First-principles data

When a Bi-for-Se substitution (site 2 of 6) in Ta₂Se₃Te (space group P3m1) (1 out of 18) is calculated with PBE+D3(BJ), the substitution energy is 1.7 eV. When an In-for-Sn substitution (3-fold site) in Sn₂CGe (space group R3m) (1 out of 14) is calculated with rev-vdW-DF2 (remark: doubtful: it includes the strain energy of another functional's geometry), the substitution energy is -0.4 eV. When a Sn-for-Ge substitution (site 6 of 6) in Ge₃Si₂ (space group Cm) (1 out of 18) is calculated with PW91 (remark: doubtful: it includes the strain energy of another functional's geometry), the substitution energy is 0.4 eV. When Br substituting for S in LiGaS2 (space group P-3m1) (1 in 18) is calculated with PBE+D3(BJ) (remark: doubtful: it includes the strain energy of another functional's geometry), the substitution energy is 0.4 eV. When a Sn-for-Bi substitution (site 2 of 2) in Bi₂Pt₂ScY (space group P4̄m2) (1 out of 8) is calculated with rVV10 (remark: doubtful: it includes the strain energy of another functional's geometry), the substitution energy is -0.5 eV. We ran SevenNet-0+D3(BJ) (machine-learned potential) on F substituting for O (4-fold site) in NaLiNb2O6 (space group R3) (1 in 24) and found that its substitution energy is -0.8 eV. When a Cd-for-Ga substitution (next to 1 Ga and 3 Se) in Ga₂TeSe (space group R3m) (1 out of 14) is calculated with SevenNet-0+D3(BJ) (machine-learned potential), the substitution energy is 0.3 eV. We ran PBEsol on a Sr-for-Sc substitution in double perovskite NbScBa₂O₆ (1 out of 4) and found that its substitution energy is 5.8 eV. When an Au-for-Zn substitution in ZnBeO₂ (space group I4̄2d) (1 out of 10) is calculated with PBE, the substitution energy is 4.7 eV. We ran PBEsol on an In-for-Al substitution (site 1 of 4) in Al₇Cu (space group C2/m) (1 out of 21) and found that its substitution energy is 0.8 eV. We ran rVV10 on a C-for-P substitution in TiPBr (space group P3m1) (1 out of 9) and found that its substitution energy is 2.3 eV. We ran r2SCAN+D3(BJ) on O substituting for N (site 4 of 4) in AlGa3N4 (space group P3m1) (1 in 16) and found that its substitution energy is -0.3 eV. We ran PBE+D3(BJ) on a Sb-for-Se substitution (site 2 of 7) in W₄Se₇Te (space group P3m1) (1 out of 28) and found that its substitution energy is 2.0 eV. We ran rev-vdW-DF2 on an I-for-Se substitution in NbSSe (space group P6̄m2) (1 out of 8) (remark: doubtful: it includes the strain energy of another functional's geometry) and found that its substitution energy is -0.2 eV. We ran r²SCAN on a N-for-C substitution (next to 2 Mo, 3 Ta and 1 W) in MoWTa₂C₄ (space group C2) (1 out of 12) and found that its substitution energy is -1.9 eV. We ran PET-OMat-S (machine-learned potential) on an Y-for-Zr substitution in WZrC (space group P3m1) (1 out of 9) and found that its substitution energy is 1.4 eV.